Simulation summary

Q: What does ωB97M(2)//PBE0-D3(BJ) give for the gas-phase reaction TiHBr3 → TiBr2 + HBr (remark: not checked against measurements; the functionals disagree widely; the products need a change of spin)?
A: The single-step barrier height in enthalpy at 298 K is 229.5 kJ/mol.

Task: estimate the LDA result for anatase TiO2:In,Sb (1 In and 1 Sb at Ti sites, 8-formula-unit cell) (lowest arrangement found, stress-free, space group P1, the ideal anatase cell's axes a ≤ b) (remark: the same calculation in r2SCAN+rVV10 missed its lab check; the cell is polar, so this may be a frozen ferroelectric's response).
Answer: a-axis soft-mode frequency 43 1/cm, frequency of the soft mode polarized along b 50 1/cm, frequency of the c-polarised soft phonon 292 1/cm, soft-mode dielectric strength normalised to the sum over all polar phonons (E ∥ a) 0.62, relative contribution of the soft mode to the lattice dielectric constant along b 0.19 and fraction of the c-axis ionic permittivity due to the soft mode 0.15

Task: estimate the LAK on r²SCAN geometries result for an O atom (neighbours Zn at 1.97 Å (which has 4 O), In at 2.07 Å (5 O), In at 2.09 Å (5 O); 2.4 Å from the defect) at an O vacancy (charge +1; the missing O was bonded to 2 In, 1 Ga and 1 Zn; nearest metals Ga at 1.5 Å, Zn at 2.0 Å, In at 2.1 Å, In at 2.6 Å and Zn at 3.3 Å) in a-InGaZnO4 model prepared by cooling at 3 K/ps (remark: a learned potential made the glass; this form is never the stable one in HSE06).
Answer: s-channel spin population in the atom's projector augmented-wave sphere 0.004 electrons and atomic p spin population (PAW sphere) 0.035 electrons

Q: What does HSE06 give for C-site B complexed with C-site F in 4H-silicon carbide [P6_3mc] (4H polytype, charge +1, spin 1/2, on the quasi-cubic site of C and the quasi-cubic site of C, about C1 symmetry, nucleus: C with 4 Si at 1.84 to 1.89 Å, 1.84 Å from the atom with the most spin) (remark: this charge is never the stable one)?
A: The ¹³C isotropic hyperfine parameter a_iso is 8.13 MHz, the dipolar part of the ¹³C hyperfine interaction, (A∥ − A_iso)/2 is 3.24 MHz, the integrated spin magnetization in the atom's Voronoi volume is 0.034 electrons, the net s-electron spin within the atom's projector augmented-wave sphere is 0.001 electrons and the PAW-sphere p spin population of the atom is 0.011 electrons.